Calculated properties

## α-cristobalite SiO₂(101) with a single-silanol density of 4.9 nm⁻², reaction O-GaEt2* + N2H4 → O-GaEt(NHNH2)* + C2H6 (co-reactant's ligand exchange; following O-H* + GaEt3 → O-GaEt2* + C2H6; the grafted Ga is bonded to one O and one OH of the surface), periodic cell with a 1.63 nm² cross section
HSE06-D3(BJ)//r2SCAN+rVV10 with a ωB97M-V cluster correction results
remark: not checked against measurements; includes a rearrangement of the surface
E(pre-reaction complex) − E(surface) − E(gas-phase reactant): -1.11 eV

## hydrogen-terminated silicon (110) with one Si-H bond per top-layer atom, etch step H2O2(g) → H2O (near the surface, with no covalent bond to it) + O (on the site's own Si and its neighbour Si), with the surface's Si-Si parted (the first reaction of H2O2 near the Si-Si back bond of (*Si)(*SiH)SiF2; once the site has reacted with 1 HF), periodic slab with a lateral area of 1.25 nm²
RPBE//r2SCAN+rVV10 results
remark: not checked against measurements
E_ads = E(surface + reactant) − E(surface) − E(reactant): 0.01 eV
relative energy of the product (separated reactants = 0): -4.65 eV